Simulation summary

a free-standing (100) slab of monoclinic (P21/c) HfO₂ with 6 cation layers (-1.5% equibiaxial strain, adsorbate-free) was studied in r2SCAN+rVV10 (remark: not checked against measurements), where its γ_surf (mean of both faces, relative to the equally strained crystal) equals 2.26 J/m², its excess energy over the strain-free bulk monoclinic polymorph (P21/c) equals 640.4 meV per cation, its energy of the equally strained parent crystal relative to the unstrained bulk monoclinic (P21/c) phase equals 20.4 meV per cation and its unsigned vacuum potential jump ΔV_vac between opposite faces equals 0.00 eV. Within one-shot HSE06 on r2SCAN+rVV10 orbitals and geometries, an unsupported (101) nanosheet comprising 5 cationic layers of t-ZrO₂ (P42/nmc) (orientation given for a 3.6 × 3.6 × 5.2 Å bulk cell, each surface with 4 NH in place of 4 O per 45 Å²) (remark: not checked against measurements) is found to have a γ_surf (mean of both faces, relative to the crystal and free NH3 and H2O at 0 K) of 2.69 J/m², an energy with respect to the bulk monoclinic (P21/c) phase and isolated NH₃ and H₂O molecules at 0 K of 861.5 meV per cation, a parent bulk phase energy with the monoclinic (P21/c) bulk set to zero of 96.6 meV per cation and a reaction energy relative to the bare film per O replaced by NH, with NH₃ consumed and H₂O released (negative if favorable) of 1.089 eV. a free-standing (101) film of 4 cation layers cut from anatase (I41/amd) TiO2 (at -2% biaxial strain, bare) was studied in r2SCAN+rVV10 (remark: not checked against measurements), where its γ_surf (mean of both faces, relative to the equally strained crystal) equals 0.84 J/m² and its unsigned vacuum potential jump ΔV_vac between opposite faces equals 0.01 eV. Within r2SCAN+rVV10//rev-vdW-DF2, the (1 1 0) titanium monosilicide surface (Pnma, no. 62) (outer planes as cut: Ti/Ti/Si/Si at depths of 0.0/0.5/0.9/1.2 Å, axes: 6.5 × 3.6 × 5.0 Å) (remark: not checked against measurements) is found to have a γ_surf (at mid-range chemical potentials) of 2.61 J/m². the 7-cation-layer free-standing (112̄0) slab of hexagonal wurtzite AlN (P63mc) (bare surfaces) was studied in PBEsol on r2SCAN+rVV10 geometries (remark: not checked against measurements), where its γ_surf (mean of both faces) equals 2.44 J/m², its energy relative to bulk wurtzite (P63mc) equals 582.1 meV per cation and its unsigned vacuum potential jump ΔV_vac between opposite faces equals 0.00 eV. Within r2SCAN+rVV10, an unsupported (110) nanosheet comprising 2 cationic layers of t-Hf₀.₅Zr₀.₅O₂ (P42/nmc) (2 H₂O adsorbed on each side of the slab per 26 Å² cell, Hf and Zr on alternating planes, indexed to a 3.6 × 3.6 × 5.2 Å bulk cell) (remark: this method missed its lab check) is found to have a γ_surf (mean of both faces, relative to the crystal and free H2O at 0 K) of -0.23 J/m². Within RPBE//rev-vdW-DF2, the (2 1 0) ruthenium monosilicide surface (Pm3̄m, no. 221) (outer planes as cut: Ru/Si/Ru/Si at depths of 0.0/0.7/1.3/2.0 Å) (remark: not checked against measurements) is found to have a γ_surf (at mid-range chemical potentials) of 1.97 J/m².